Simulation summary

compound; space group; case; method; remark; result
(2×2)-O_hcp/Ru(0001) at θ_O = 0.25; -; "surface Ru atom (bonded to O and 9 Ru, and to Si of the adsorbate; 1.2 Å below the adsorbate-free surface's top heavy atom) beside intact adsorbed Si2Cl6, at a coverage of 0.99/nm²"; r²SCAN ΔSCF on r²SCAN+rVV10 geometries; "its lab check passed, but had no case like this; at best metastable, as a reacted form is lower"; "Ru 3d5/2 core-level binding energy relative to EF (calibrated against one experimental peak) 279.83 eV; Ru 3d5/2 BE shift from the substrate signal -0.16 eV; Ru 3d5/2 XPS shift due to initial-state effects, measured from the substrate's own peak -0.19 eV; Ru 3d5/2 XPS shift due to final-state effects, measured from the substrate's own peak 0.03 eV"
θ-Al2O3; -; vacant Al site (VAl), lowest-energy structure taken separately for each charge; HSE06; "the supercell may bias an open shell's anisotropy; not checked against measurements"; "ΔEf (q = -2, EF = E_VBM) at a hydrostatic volume change ΔV/V0 = -1.5% -37 meV; ΔEf (q = -2, EF = E_VBM) at a hydrostatic volume change ΔV/V0 = +1.5% 20 meV; formation energy at -2% (001) biaxial strain relative to the unstrained crystal, charge state -2, Fermi level at the valence band maximum -454 meV; formation energy at +2% (001) biaxial strain relative to the unstrained crystal, charge state -2, Fermi level at the valence band maximum 346 meV; ΔEf (q = -2, EF = E_VBM) at -1% strain under uniaxial stress along [100] 42 meV; ΔEf (q = -2, EF = E_VBM) at +1% strain under uniaxial stress along [100] -46 meV"
O2-for-Se substitution in a free-standing octahedral (1T) ZrSe2 monolayer; -; -; rev-vdW-DF2; "depends on the cell's size; the same atoms are lower as another defect; not checked against measurements"; ΔHf(q = 0) vs O2 gas and solid Se -4.82 eV
single oxygen vacancy with 2 extra H near the amorphous SiO2/amorphous InGaZnO4 heterointerface (model 2); -; a-SiO2 side of interface 2, d = 0.5 Å; HISS; "one site in one model; includes a wider rearrangement of the stack; the passivant doesn't stay bonded at the defect; not checked against measurements"; ΔE of the passivation reaction with H2 molecules as reference, EF = midgap of a-InGaZnO4 (ΔE < 0 exothermic) -2.97 eV
Cl/W(110) at a coverage of 7.1 atoms/nm²; -; recoil ejection of Cl from the surface, 0.85 nm² slab at 0 K, outermost Cl with 3 bonds to substrate W, launched at 4.3 eV along the outward normal, single run; r²SCAN molecular dynamics; the fragment may still share charge with the slab where its flight was stopped; "potential energy change at 10.65 fs 0.59 eV; potential energy change at 23.43 fs 1.52 eV; potential energy change at 38.42 fs 2.26 eV; potential energy change at 53.03 fs 2.70 eV; potential energy change at 73.34 fs 3.04 eV; potential energy change at 96.33 fs 3.25 eV"
a-Si:H with C_H = 10 at.% (simulation cell: H12Si108); -; reaction Si-H + H2O → Si-OH + H2 of one molecule with one Si-H bond, at one 1.49 Å bond picked as typical, with the attacked Si bonded to H at 1.49, H at 1.49, Si at 2.34 and Si at 2.36 Å, and the leaving H to 1 Si; r²SCAN on r²SCAN+rVV10 geometries; "barely checked against measurements; a learned potential made the glass; probably about 0.2 eV too low, to judge by coupled cluster on molecules"; Ea (from the molecule's lowest state next to the bond) 0.99 eV
N2H4-based thermal ALD of iridium from [Ir(η⁵-C5H5)(1,5-COD)] on Ir(111); -; doses: 10 Pa for 2 s then 100 Pa for 10 s, with 5 s purges, cod: 1,5-cyclooctadiene; a mean-field microkinetic model on r²SCAN+rVV10//rev-vdW-DF2 (worse than guessing on published processes); "this model missed its lab check; the model has no sink for the precursor's carbon, so any that stays limits growth; no growth of Ir; that may be false, as this functional puts deposition too far uphill"; "net Ir GPC at 100 °C 0.00 atoms/nm²; net Ir GPC at 300 °C 0.071 atoms/nm²"
3C-SiC; F-43m, cubic; interstitial N atom (N(i)), 3C polytype, charge 0, spin 1/2, about C2v symmetry, nucleus: Si with 1 N at 1.70 Å and 3 C at 1.85 to 1.90 Å, 2.52 Å from the atom with the most spin, mean of 2 alike; PBEsol on HSE06 geometries; the isotropic part lacks core polarization; "isotropic part of the ²⁹Si hyperfine tensor -80.3 MHz; silicon-29 dipolar hyperfine coupling constant (A∥ − A_iso)/2 -4.55 MHz"
gaseous Rh(hfac); -; name: (hexafluoroacetylacetonato)rhodium; B2GP-PLYP-D3(BJ)//ωB97X-D3(BJ); "not checked against measurements; a ground state's spin is unsure"; "vertical ionisation energy (VIE) 8.79 eV; adiabatic ionization potential 8.18 eV; adiabatic electron affinity (AEA) 1.41 eV"
amorphous In-Ga mixed oxide with a molar In-to-Ga ratio of 1:5; -; "O atom (neighbours Ga at 1.84 Å (which has 5 O), Ga at 1.88 Å (5 O), Ga at 1.95 Å (4 O); 2.47 Å from the defect) at an O vacancy holding one H (charge -1; as H on metal; the missing O was bonded to 3 Ga; nearest metals Ga at 2.1 Å, Ga at 2.2 Å, Ga at 2.3 Å, Ga at 3.1 Å and Ga at 3.7 Å)"; LAK on r²SCAN geometries; "such values missed their lab check; a learned potential made the glass; metals trap two of the electrons, and in HSE06 such forms are almost never as stable as charge +1; includes a lasting rearrangement of the glass"; "C_Q(¹⁷O) 5.68 MHz; asymmetry parameter of the nuclear quadrupole interaction 0.12"
amorphous oxide with a metal composition of In:Ga:Zn = 4:1:1; -; "In atom (bonded to 6 O; to 5 O without the defect; 3.14 Å from the defect) at interstitial H (charge -1; as a hydroxyl; nearest metals Ga at 2.5 Å, In at 2.6 Å, In at 2.7 Å, Ga at 2.8 Å and In at 3.1 Å)"; HSE06 on r²SCAN geometries; "such values missed their lab check, which had only other elements; a learned potential made the glass; metals trap two of the electrons, and in HSE06 such forms are almost never as stable as charge +1; includes a lasting rearrangement of the glass; the sign means little, as η is near 1"; ¹¹⁵In C_Q -176 MHz
sphalerite (ZnS); -; vacancy–vacancy defect pair (VS–VS), lowest-energy structure taken separately for each charge; HSE06; "it may have changed its form; not checked against measurements"; "ΔEf (q = -2, EF = E_VBM) at a hydrostatic volume change ΔV/V0 = -1.5% -317 meV; E_f(ε) − E_f(0) for charge state q = -2 with EF at the VBM, biaxial strain ε = +2% in the (001) plane, most favorable orientation -47 meV"
Ni(111) + 6.4 Cl/nm² (adsorbed on the bare surface); -; reaction Cl(g) → Cl(surface), 0.62 nm^2 surface supercell; rev-vdW-DF2//r²SCAN+rVV10; "r2SCAN+rVV10 missed its lab check; its electronic state is in doubt"; cumulative average reaction energy up to this coverage, starting from zero -3.60 eV
a CuInP2S6-type monolayer of CuInP2S6; -; at +1% biaxial strain, in a form with the mobile ion in the middle plane, moved towards the other metal, on the polar form's lattice; PBEsol; not checked against measurements; total energy referenced to the polar configuration 205.76 meV per 10-atom cell
amorphous In-Ga mixed oxide with a molar In-to-Ga ratio of 3:1; -; "O atom (neighbours Ga at 1.86 Å (which has 4 O), In at 2.11 Å (5 O), In at 2.12 Å (6 O); 3.4 Å from the defect) at an O vacancy holding one H (charge -1; as H on metal; the missing O was bonded to 3 In and 1 Ga; nearest metals Ga at 1.6 Å, In at 2.3 Å, In at 2.6 Å, In at 3.0 Å and In at 3.6 Å)"; r²SCAN; "not checked against measurements; a learned potential made the glass; it may ionize in a larger cell; metals trap two of the electrons, and in HSE06 such forms are almost never as stable as charge +1; without the cell's charged background, about 0.2 eV higher per unit of positive charge; with the core hole its sign may differ"; "initial-state ΔBE(O 1s) vs. the O mean in the defect-free film 0.07 eV; initial-state chemical shift of the O 1s XPS binding energy from the same atom's defect-free value -0.56 eV"
gaseous MoF4; -; name: molybdenum tetrafluoride; B2GP-PLYP-D3(BJ)//ωB97X-D3(BJ); the singlet is spin-contaminated, so the true gap is probably about twice this; Eel(S = 0) − Eel(S = 1) 0.44 eV
AlH(CH3)I* → Al(CH3)I* + H* on the Al-terminated θ-CuAl2(001) surface; -; -; harmonic transition-state theory on r²SCAN+rVV10//rev-vdW-DF2; the same calculation in rev-vdW-DF2 missed its lab check on barriers; "log₁₀ of the forward rate constant kf (s⁻¹) at 200 °C 7.6; log₁₀ of the forward rate constant kf (s⁻¹) at 300 °C 8.6; log₁₀ of the forward rate constant kf (s⁻¹) at 400 °C 9.3; log10(k_rev/s⁻¹) at 300 °C, per site at unit coverages 11.4; common logarithm of the reaction probability per molecule striking the surface from the gas at 300 °C 0.0"
gaseous Mo(CO)(N2); -; name: carbonyl(dinitrogen)molybdenum; ωB97M-V//ωB97X-D3(BJ); a ground state's spin is unsure; lowest-energy spin multiplicity 5
ferroelectric LiNbO3; -; F atom occupying an O lattice site (FO), growth conditions chosen to minimise the dopant's formation energy, chemical potentials of -4.34 eV (F) and -3.56 eV (O) referenced to the elements; r²SCAN with HSE06 band edges; not checked against measurements; "defect formation energy at the valence band maximum (q = +1) -3.57 eV; formation energy (EF = Eg/2) -1.05 eV"
amorphous oxide with a metal composition of In:Ga:Zn = 1:2:1; -; Ga atom (bonded to 4 O at 1.83 to 1.87 Å), pristine, quenched model 1; r²SCAN; "such values missed their lab check; a learned potential made the glass"; "C_Q (e²qQ/h) of ⁷¹Ga 8.2 MHz; asymmetry parameter of the nuclear quadrupole interaction 0.87"
InGaZnO4 (amorphous, quench rate = 3 K/ps); -; "O atom (neighbours Ga at 1.95 Å (which has 4 O), Zn at 1.98 Å (4 O), Ga at 2.06 Å (5 O), Zn at 2.11 Å (4 O); H at 2.26 Å; 2.26 Å from the defect) at interstitial H (charge 0; as H on metal; nearest metals Zn at 1.8 Å, Ga at 2.1 Å, Ga at 2.4 Å, Ga at 2.6 Å and Ga at 3.3 Å)"; r²SCAN; "a learned potential made the glass; the structure isn't a minimum in HSE06; this form is never the stable one in HSE06"; "isotropic ¹⁷O hyperfine constant a_iso -47.0 MHz; ¹⁷O HFC tensor principal value of least magnitude -22.0 MHz; principal ¹⁷O hyperfine coupling constant of intermediate magnitude -22.0 MHz; largest-magnitude ¹⁷O A-tensor principal component -97.0 MHz"
O-vacancy defect near the interface of an amorphous Al2O3 film on amorphous InGaZn4O7; -; 0.7 Å into the amorphous Al2O3 from interface 1, total charge +2, reaction: H in the O vacancy + H on a nearby anion → the vacancy + H2; r²SCAN + harmonic transition-state theory; "one path at one site in one model; only H's modes are counted, with one too many at the saddle; no tunnelling; not checked against measurements"; "ratio of reverse rate constants for H and D, kr(H)/kr(D), at 125 °C 0.8; ratio of reverse rate constants for H and D, kr(H)/kr(D), at 400 °C 1.0"
w-GaN:Sc with Sc at 50% of cation sites; -; ε = +1% (biaxial), (0001) film, Ga24Sc24N48 SQS supercell, collective wurtzite-to-wurtzite inversion via the layered-hexagonal geometry; LDA; not checked against measurements; "energy barrier for polarization reversal 102.5 meV per formula unit; E_reversed − E_initial (dopants fixed in place) 2.0 meV per formula unit"
Ir on Ta's site in amorphous Ta39Al14N47; -; mean over sites; r²SCAN; "not checked against measurements; a learned potential made the glass"; energy of substitution with Ir and Ta chemical potentials taken from the bulk elements 2.21 eV